Simulation summary

| compound | system | method | remark | result |
|---|---|---|---|---|
| film of TiSi₂ (001) (Fddd) on ScPt (111) (Pm-3m) | - | r2SCAN+rVV10 | - | work of separation 3.25 J/m²; shortest distance across 2.39 Å; contact potential -0.52 eV |
| film of Cu₂SiSe₃ (010) (Cc) on AgCl (110) (Fm-3m) | - | r2SCAN+rVV10 | - | work of separation 0.82 J/m²; shortest distance across 2.18 Å; interface dipole 0.30 eV |
| ScPd/Ga₂AsP (001) Schottky junction | - | DFT (r2SCAN) | - | interface energy -0.10 J/m² |
| amorphous Y0.7Nb0.3O1.8 on 4H-SiC | - | DFT (r2SCAN) | a learned potential made the glass | insulator density 4.905 g/cm³; insulator's optical permittivity 4.041 |
| a-Hf₀.₅Zr₀.₅O₁.₄₅N₀.₃₆ in contact with Si | - | dielectric-dependent PBE0 | a learned potential made the glass; this method failed its lab check | calculated insulator gap 4.312 eV |
| C49-TiSi2 on Si(001), with segregated Ca | - | DFT (r2SCAN) | - | interface energy 1.34 J/m² |
| NiAs (10-10) (P6₃/mmc)/GeTe (110) (Fm-3m) | - | r2SCAN+rVV10 with HSE06 band edges | this method failed a lab check: a barrier's change between two metals on one substrate | electron barrier 0.49 eV; hole barrier -0.21 eV |
| TiC/InP (110) Schottky junction | - | r2SCAN with HSE06 band edges | this method failed a lab check: a barrier's change between two contacts on one III–V crystal; this method failed a lab check: a barrier's change between two nitrides or other such compounds on Si or Ge | electron barrier 0.10 eV; hole barrier 1.23 eV |
| largely disordered La₃Mg electrode on a-ZrO₂ | - | DFT (r2SCAN) | a learned potential made the glass | work function of the parted electrode 2.814 eV; unrelaxed work of separation 3.723 J/m² |
| GdSi₂/AlN (000-1) Schottky junction | - | r2SCAN with HSE06 band edges | this method failed its lab check; 4f levels left out | electron barrier 3.21 eV; hole barrier 2.40 eV |
| R-3m Ba3As2O8(01-12) on R-3m SrCN2(01-12) | - | r2SCAN+rVV10 | - | work of separation 0.98 J/m²; shortest distance across 2.46 Å; interface dipole 0.03 eV |
| BaZr0.5Ti0.5O3/K0.5Na0.5Ta0.75Nb0.25O3 on La0.5Y0.5ScO3(001) | - | a dielectric-dependent hybrid with spin–orbit coupling | - | hole barrier from the first layer into the second 0.062 eV; calculated first layer's gap 4.117 eV; calculated second layer's gap 3.509 eV |
| a-Pr₂Si₂O₇ in contact with GaN | - | DFT (r2SCAN) | a learned potential made the glass | insulator density 4.643 g/cm³; insulator's optical permittivity 3.171 |
| Ni(111) on MoO2(100) (tugarinovite structure) | - | r2SCAN+rVV10 | this method failed its lab check | work of separation 1.94 J/m²; work of adhesion (at most twice the metal's surface energy) 1.94 J/m²; contact angle 103 degrees |
| film of Sr₃Ti₂O₇ (001) (I4/mmm) on Si₃Ge (110) (P-4m2) [diamond structure (100)] | - | r2SCAN+rVV10 | - | shortest distance across 1.68 Å; interface dipole -3.86 eV |
| film of W (100) (Im-3m) on Mo₃Ge (100) (Pm-3n) | - | r2SCAN+rVV10 | - | work of separation 5.59 J/m²; shortest distance across 2.56 Å; contact potential 0.33 eV |
| Sc (0001)/WSe₂ monolayer contact | - | r2SCAN+rVV10 with HSE06 band edges | this method failed a lab check: a barrier's change between two contacts, against spectra | electron barrier 0.54 eV; hole barrier 1.21 eV |
| crystalline NiRh electrode on a-ZrO₂, with 4.5 interfacial O atoms per nm² | - | DFT (r2SCAN) | a learned potential made the glass; this method failed its lab check | effective work function 5.219 eV |
| Fm-3m Ac(111) on P63mc CdBr2(0001) [4H polytype] | - | r2SCAN+rVV10 | - | shortest distance across 3.28 Å; interface dipole -1.36 eV |
| BaSb₂O₆ (10-11) (P-31m)/HfO₂ (010) (Pbca) interface | - | r2SCAN+rVV10 with HSE06 band edges | - | valence offset (film less substrate) -0.30 eV; conduction offset (film less substrate) -1.44 eV |
| R-3m CaCN2(11-20) on I-42d AgInSe2(101) | - | r2SCAN+rVV10 with HSE06 band edges | - | valence offset (film less substrate) -1.07 eV; conduction offset (film less substrate) 2.90 eV |
| film of CuAl₂ (211) (I4/mcm) on BiOF (001) (P4/nmm) | - | r2SCAN+rVV10 | - | shortest distance across 1.77 Å; interface dipole 0.32 eV |
| X2 oxyorthosilicate-type Y₂SiO₅ (001) with a CuPd (110) overlayer | - | r2SCAN+rVV10 | - | spacing 2.15 Å |
| film of Ba₂ZrS₄ (001) (I4/mmm) on YCuO₂ (10-10) (P6₃/mmc) | - | r2SCAN+rVV10 | - | work of separation 0.59 J/m²; shortest distance across 2.68 Å; interface dipole -0.65 eV |
| P213 CoSi(100) on P213 RhSi(100) | - | r2SCAN+rVV10 | - | work of separation 2.90 J/m²; shortest distance across 2.19 Å; contact potential 0.05 eV |
| LaAlO₃ (110) (Pm-3m)/Ge₂Sb₂Te₅ (0001) (P-3m1) interface | - | r2SCAN+rVV10 with HSE06 band edges | - | valence offset (film less substrate) -2.78 eV; conduction offset (film less substrate) 1.75 eV |
| Ti₅Si₃(10-11)/Si(001) contact with N dopant atoms on interfacial Si sites | 1.69×10¹⁴ atoms/cm² | DFT (r2SCAN) | another sort of site lies lower; an idealized interface; this method failed its lab check | electron barrier 0.10 eV; hole barrier 0.68 eV |
| film of ScRh₃ (111) (Pm-3m) on PtS₂ (0001) (P-3m1) | - | r2SCAN+rVV10 | - | shortest distance across 2.28 Å; interface dipole -1.08 eV |
| CuAl (001) (C2/m)/MnO (100) (Fm-3m) | - | r2SCAN+rVV10 with HSE06 band edges | this method failed a lab check: a barrier's change between two metals on one substrate | electron barrier 0.61 eV; hole barrier 2.40 eV |
| film of Ti₈C₅ (01-12) (R-3m) on Sr₃Ti₂O₇ (001) (I4/mmm) | - | r2SCAN+rVV10 | - | shortest distance across 1.90 Å; interface dipole 2.47 eV |
| film of ZrOS (110) (P2₁3) on ZrMo₂O₈ (001) (C2/c) | - | r2SCAN+rVV10 | - | work of separation 0.82 J/m²; shortest distance across 2.12 Å; interface dipole 0.49 eV |
| rhombohedral perovskite-type LaAlO₃ (11−20) with a Sn (100) overlayer | - | r2SCAN+rVV10 with HSE06 band edges | - | electron barrier 1.52 eV |